First-principles data

Compound	Space group	Theory	Density of states at the Fermi level [per eV per atom]
Y2PdIn8	P4/mmm	r2SCAN	0.38
LiPdIn2	Fm-3m	r2SCAN	0.25
La2Pd9In	Cmmm	r2SCAN	0.45
SnTe (tin telluride)	Cmcm	r2SCAN+rVV10	0.009
ScPtIn5	P4/mmm	r2SCAN	0.40
CePd2Sn2	P2_1/m	r2SCAN	0.57
BaRhIrB2	I-4m2	r2SCAN	0.22
CuAgAuGa	F-43m	r2SCAN	0.26
Ag2In6Sn	C2/m	r2SCAN	0.37
YNi4Pd	F-43m	r2SCAN	0.96
Sc4MgPd2Zn	R-3m	r2SCAN	0.63
ZrNi6Si4	P-6m2	r2SCAN	0.70
FeRu3Ga2	P4/mmm	r2SCAN	0.77
LaRh3PtB	P6/mmm	r2SCAN	0.80
SrRhPtSn2	P4/nmm	r2SCAN	0.40
cubic perovskite SrNbO3	-	r2SCAN	0.24